Calculated properties

| Compound | Symmetry | Theory | Remark | Formation energy from the elements [eV atom⁻¹] |
|---|---|---|---|---|
| ZrTiGe<sub>2</sub>Se<sub>2</sub> | P4mm, #99 | DFT (PBEsol) | - | -1.00 |
| AgNi | P4/mmm, #123 | DFT (PBEsol) | - | 0.28 |
| vacancy-ordered double perovskite K<sub>2</sub>SnI<sub>6</sub> | Fm-3m, #225 | r2SCAN meta-GGA | - | -1.11 |
| Ca<sub>2</sub>CdO<sub>3</sub> | Immm, #71 | r2SCAN meta-GGA | - | -2.58 |
| Ti<sub>3</sub>Pt<sub>2</sub>Cu<sub>2</sub>Al | Pmm2, #25 | r2SCAN meta-GGA | doubtful: it includes the strain energy of another functional's geometry | -0.54 |
| As<sub>3</sub>Se<sub>3</sub>O<sub>2</sub> | I4/mmm, #139 | rev-vdW-DF2 | - | -0.38 |
| FePt<sub>5</sub> | P4/mmm, #123 | r2SCAN meta-GGA | - | -0.15 |
| Sn<sub>2</sub>H<sub>2</sub>Cl<sub>4</sub> | P2<sub>1</sub>/c, #14 | LAK | doubtful: it includes the strain energy of another functional's geometry | -0.71 |